First-principles data

1. bare monoclinic ZrO2(-111), surface O atom (bonded to 2 Zr, and to Si of the adsorbate; 0.1 Å above the adsorbate-free surface's top heavy atom) beside reacted SiMeCl3 (split into CH3Cl2Si (on O and Zr) and Cl (on Zr)), coverage 0.75 per nm²: r2SCAN ΔSCF on r2SCAN+rVV10 geometries (remark: its lab check passed, but had no case like this; other products may be lower) O 1s BE (vs. E_vac of the adsorbate-free surface, one-point calibration to experiment) 536.57 eV, O 1s CLS relative to the substrate component 1.42 eV, initial-state part of BE(O 1s) − BE(substrate O 1s) 0.62 eV, core-hole screening contribution to the O 1s BE shift relative to the substrate signal 0.80 eV
2. GaMe3 adsorbed on AlN(10-10), with one F on each top Al and one H on each top N, coverage 1.08 per nm², intact: r2SCAN+rVV10 shortest adsorbate–surface Ga–F distance 2.36 Å, largest change in gallium-carbon bond length on adsorption 0.014 Å